Computed values

Calculations on Vac_{O} in BaZnOS in Cmcm with r²SCAN+rVV10, against HSE06's band edges yield a donor energy level below the bottom of the conduction band of 1.87 eV and a min(ET − EV, EC − ET) for the deepest defect level of 1.51 eV.